Simulation summary

Task: estimate the PBEsol ΔSCF on r2SCAN+rVV10 geometries result for a surface Co atom (bonded to 9 Co, and to Br of the adsorbate; level with the adsorbate-free surface's top heavy atom; one of 8 alike) beside reacted SiBr4 (split into BrSi (on Co) and 3 × Br (on Co)) on uncovered (0001) face of cobalt (areal coverage of 1.19 per square nanometer) (remark: its lab check passed, but had no case like this; other products may be lower; about the mean of a spin-split line).
Answer: Co 2p3/2 CLS relative to the substrate component -0.19 eV